The (101) surface of Zr4PtGa (space group P4/mcc) (8.4 Å film) was studied in DFT (r2SCAN), where its electronic density of states near the Fermi level (within about 0.2 eV) equals 1.010 states/eV per atom.
The (11-20) facet of ScAu2Zn2Ga (space group #164) (d_slab = 4.5 Å) was studied in DFT-PBEsol, where its electronic density of states near the Fermi level (within about 0.2 eV) equals 0.463 states/eV per atom.
Within hybrid DFT (HSE06), a (010) slab of La2YRhPd2Sn3 (film thickness ca. 13 Å, Miller–Bravais indices {10-10} in the underlying hexagonal lattice) is found to have an electronic density of states near the Fermi level (within about 0.2 eV) of 0.363 states/eV per atom.
A sheet of MnS2 (space group R-3m) (3 layers) was studied in DFT (LDA), where its electronic density of states near the Fermi level (within about 0.2 eV) equals 0.526 states/eV per atom, its DOS spin polarization near EF equals -14.10 % and its maximum spin magnetic moment on a single atom equals 2.734 Bohr magnetons.
The (100) facet of CaIrGa3 (space group #107) (d_slab = 4.2 Å) was studied in DFT (r2SCAN), where its electronic density of states near the Fermi level (within about 0.2 eV) equals 0.595 states/eV per atom.
Within optB86b-vdW, the (110) surface of MgRuNiGa (space group F-43m) (4.2 Å film) is found to have an electronic density of states near the Fermi level (within about 0.2 eV) of 1.284 states/eV per atom.
The (100) facet of Sr2GaSbP (space group #11) (d_slab = 20.9 Å) was studied in DFT (r2SCAN), where its electronic density of states near the Fermi level (within about 0.2 eV) equals 0.393 states/eV per atom.
Within r2SCAN+D3(BJ), the (111) facet of Mg2Rh6C (space group #225) (d_slab = 18.1 Å) is found to have an electronic density of states near the Fermi level (within about 0.2 eV) of 0.718 states/eV per atom.
Co2Ni7 (space group #162) was studied in DFT (LDA), where its electronic density of states near the Fermi level (within about 0.2 eV) equals 1.303 states/eV per atom, its DOS spin polarization near EF equals -75.40 % and its maximum spin magnetic moment on a single atom equals 1.591 Bohr magnetons.
The (110) facet of La2AgCu (space group #123) (d_slab = 7.9 Å) was studied in WC, where its electronic density of states near the Fermi level (within about 0.2 eV) equals 1.214 states/eV per atom.
Within DFT (r2SCAN), the (100) facet of VIr5 (space group #65) (d_slab = 7.6 Å) is found to have an electronic density of states near the Fermi level (within about 0.2 eV) of 1.070 states/eV per atom.
Within DFT (r2SCAN), the (11-20) facet of La2Pd2SiAs (space group #187) (d_slab = 4.3 Å) is found to have an electronic density of states near the Fermi level (within about 0.2 eV) of 0.710 states/eV per atom.
Within DFT-PBEsol, the (11-20) facet of ZrNbRuC (space group #187) (d_slab = 7.8 Å) is found to have an electronic density of states near the Fermi level (within about 0.2 eV) of 0.587 states/eV per atom.
Within DFT (r2SCAN), the (100) facet of SmZn2Al2 (space group #139) (d_slab = 4.1 Å) (remark: not the ground state) is found to have an electronic density of states near the Fermi level (within about 0.2 eV) of 1.870 states/eV per atom, a DOS spin polarization near EF of 65.81 % and a maximum spin magnetic moment on a single atom of 5.442 Bohr magnetons.
Within DFT (r2SCAN), the (101) surface of Y8Al (space group I4/mmm) (8.7 Å film) is found to have an electronic density of states near the Fermi level (within about 0.2 eV) of 1.549 states/eV per atom.
Within DFT (r2SCAN), the (100) facet of VCr2Mn (space group #139) (d_slab = 8.0 Å) is found to have an electronic density of states near the Fermi level (within about 0.2 eV) of 0.960 states/eV per atom.